We ran r2SCAN+rVV10 on a lone In ad-atom on Au(100) and found that its energy change upon incorporation by exchange with a surface atom is 0.225 eV.